First-principles data

When a pair made of a F atom occupying an O lattice site and a N atom occupying an O lattice site in ferroelectric orthorhombic HfO2 (charge -1, spin 1/2, on the O site with 3 Hf at a mean 2.10 Å and the O site with 4 Hf at a mean 2.18 Å, about C1 symmetry, nucleus: O with 3 Hf at 2.03 to 2.15 Å, 2.15 Å from the atom with the most spin) is calculated with r2SCAN on HSE06 geometries (remark: this charge is never the stable one; the electron may be partly the host's own; in a test radical the isotropic part was over 25% off the all-electron value), the isotropic ¹⁷O hyperfine constant A_iso is -18.8 MHz and the anisotropic ¹⁷O hyperfine coupling constant b (A∥ = a + 2b) is -5.46 MHz.